DFT results

bare amorphous HfO2, reaction [C6H5N]H* + HfCl4 → [C6H5N]HfCl3* + HCl at a full inhibitor layer of aniline (bound by aniline → C6H6N* + H*; 1.7 per nm²), less one molecule per cell,, 1.19 nm² cell by r2SCAN+rVV10 (remark: not checked against measurements; one patch of a glass that a learned potential made; the reference layer relaxed to a lower form) -> reaction energy (from the separated reactants to the separated products) -1.30 eV
TiN(111), with a full layer of O in the places of the next N, and H on one O in three, carrying the product of Ru(chd)(CO)3 → Ru(chd)(CO)2* + CO, reaction Ru(chd)(CO)2* + H2 → Ru(chd)(CO)(H2)* + CO, supercell area of 0.93 nm² by r2SCAN+rVV10 (remark: not checked against measurements) -> reaction energy (from the separated reactants to the adsorbed products) 1.23 eV, reaction energy (from the separated reactants to the separated products) 1.50 eV, desorption energy of the gaseous product 0.27 eV